Simulation summary

At the rev-vdW-DF2 level, MoSeTe [P-6m2] shows a lattice constant a of 3.417 Å and a lattice constant c of 27.12 Å.
According to PBE, a Se substitutional on S in a sheet of WS2 (on 1 of 24 sublattice sites) has a lattice constant a of 3.191 Å, a height between the outermost atoms of 3.337 Å, a mean distance from the doped site to its 3 nearest neighbours of 2.548 Å and a change in area per atom of 0.311 %.
At the PBEsol level, a Si substitutional on P (site 1 of 2) in Ga2InAl3P3As3 [Cm] (on 1 of 9 sublattice sites) shows a lattice constant a of 6.923 Å, a lattice constant b of 11.95 Å, a lattice constant c of 6.899 Å, a mean distance from the doped site to its 4 nearest neighbours of 2.433 Å and a change in volume per atom of 0.554 %.
According to PBE+D3(BJ), W3TaSe8 [Pmm2] has a lattice constant a of 3.317 Å, a lattice constant b of 12.67 Å and a lattice constant c of 5.751 Å.
At the PBEsol level, a freestanding sheet of ordered MoSe0.5S1.5 shows a lattice constant a of 6.338 Å, a lattice constant b of 10.98 Å, a mean distance to the nearest neighbour of 2.410 Å, a height between the outermost atoms of 3.443 Å and a mean distance from Se to its 3 nearest neighbours of 2.518 Å.
At the PBE level, Pb substituting for Nb in TaNbCN [Pmm2] (1 in 8) shows a lattice constant a of 2.894 Å, a lattice constant b of 3.043 Å, a lattice constant c of 5.246 Å, a mean distance from the doped site to its 6 nearest neighbours of 2.530 Å and a change in volume per atom of 2.889 %.
According to PBE, hexagonal ReB2 [P63/mmc] has a lattice constant a of 2.912 Å, a lattice constant c of 7.490 Å, a density of 12.55 g/cm³, a mean distance to the nearest neighbour of 1.961 Å and a shortest distance between two atoms of 1.827 Å. Experimentally, it has a = 2.9, c = 7.478 Å (hexagonal, powder) and a density of 12.68 g/cm³ (hexagonal, theoretical density from lattice).
According to r2SCAN, ordered W0.2Mo0.8 [C2/m] has a lattice constant a of 13.01 Å, a lattice constant b of 4.457 Å, a lattice constant c of 2.734 Å and a β of the conventional cell of 98.03 °.
According to PBEsol, a substitutional Pt dopant in Ir (on 1 of 27 sublattice sites) has a lattice constant a of 3.836 Å, a mean distance from the doped site to its 12 nearest neighbours of 2.733 Å and a change in volume per atom of 0.255 %.
According to r2SCAN, an Ag substitutional on Cd in CdAs2 [I4_122] (on 1 of 8 sublattice sites) has a lattice constant a of 8.041 Å, a lattice constant c of 4.696 Å, a mean distance from the doped site to its 4 nearest neighbours of 2.660 Å and a change in volume per atom of -0.606 %.
At the r2SCAN level, a Cu substitutional on Zn in ordered Mg0.75Zn0.25O [P2/m] (on 1 of 4 sublattice sites) shows a lattice constant a of 5.155 Å, a lattice constant b of 2.992 Å, a lattice constant c of 9.911 Å, a mean distance from the doped site to its 6 nearest neighbours of 2.126 Å and a change in volume per atom of -0.111 %.
According to PBEsol, an O substitutional on N in Ti2CN [R-3m] (on 1 of 7 sublattice sites) has a lattice constant a of 3.004 Å, a lattice constant c of 14.78 Å, a mean distance from the doped site to its 6 nearest neighbours of 2.184 Å and a change in volume per atom of 0.259 %.
According to PBE+D3(BJ), an As substitutional on Se in TaSe2 [P6_3/mmc] (on 1 of 16 sublattice sites) has a lattice constant a of 3.424 Å, a lattice constant c of 12.58 Å, a mean distance from the doped site to its 3 nearest neighbours of 2.577 Å and a change in volume per atom of -0.535 %.
According to PBEsol, Ba3Mo2O7 [I4/mmm] has a lattice constant a of 4.029 Å and a lattice constant c of 21.31 Å.
According to PBEsol, SnSi7 [Cm] has a lattice constant a of 14.61 Å, a lattice constant b of 3.923 Å, a lattice constant c of 6.787 Å, a density of 3.034 g/cm³, a mean distance to the nearest neighbour of 2.377 Å and a mean distance from Sn to its 4 nearest neighbours of 2.525 Å.
According to PBE, a Sc substitutional on In in ordered In0.25Al0.75N [Pm] (on 1 of 4 sublattice sites) has a lattice constant a of 5.205 Å, a lattice constant b of 3.212 Å, a lattice constant c of 5.638 Å, a mean distance from the doped site to its 4 nearest neighbours of 2.071 Å and a change in volume per atom of -0.671 %.